DFT results

PET-MAD-S 1.6 (machine-learned potential) gives cubic WAs2 (tungsten diarsenide) (Pa-3, No. 205) an elastic Debye temperature of 141.6 K.
GGA-PBEsol predicts that hexagonal SrGa2 (strontium digallide) (P6/mmm, No. 191) has an elastic Debye temperature of 294.0 K.